Computed values

HSE06 hybrid DFT predicts that the (100) facet of tetragonal Ca2Pt2Pd2P3 (I-4m2) (slab thickness = 8.2 Å) (remark: doubtful: it includes the strain energy of another functional's geometry) has a surface formation energy of 1.3 J m-2.